DFT results

Formula & Case & Functional & Remark & Distance along the interface normal from the film's last cations to the 1st electrode layer [angstrom] & Intralayer buckling of the electrode's 1st layer [angstrom] & Total Bader charge in the interface-side half of the electrode slab [e/nm²] & Mean Bader charge q_Bader of the film's outermost O [e] & Maximum vertical offset Δz of the film's O from its outermost cations (positive toward the electrode) [angstrom] \\
\hline
polar orthorhombic ZrO2(111) thin film (space group Pca2_1) with platinum (111) top and bottom electrodes shorted together & 6 cation planes thick, fcc Pt strained to fit the film, abrupt single-domain model, polarization counted from cubic fluorite, at the interface that the polarization points away from & r²SCAN+rVV10 & not checked against measurements & 3.01 & 0.15 & 0.33 & -1.21 & 1.09 \\
a shorted capacitor of tetragonal (P4mm) PbTiO3 (001) between Pd(001) electrodes & 16 cation planes thick, ending in TiO2 below and PbO above, fcc Pd strained to fit the film, abrupt single-domain model, polarized toward the top interface, at the interface that the polarization points away from & r²SCAN+rVV10 & not checked against measurements & 2.37 & 0.00 & 1.81 & -1.12 & 0.31 \\
tetragonal BaTiO3(001) thin film (space group P4mm) with vanadium (001) top and bottom electrodes shorted together & 16 cation planes thick, ending in TiO2 below and BaO above, bcc V strained to fit the film, abrupt single-domain model, polarized away from the top interface, at the interface that the polarization points toward & r²SCAN+rVV10 & not checked against measurements; the electrode is strained by up to 5.9% & 1.92 & 0.00 & 3.75 & -1.30 & -0.01 \\
a shorted capacitor of polar (Pca21) ZrO2 (001) between RuAl(110) electrodes & 8 cation planes thick, CsCl-type RuAl strained to fit the film, abrupt single-domain model, polarization counted from cubic fluorite, at the interface that the polarization points toward & r²SCAN+rVV10 & not checked against measurements & 2.43 & 0.46 & -0.06 & -1.34 & 0.75 \\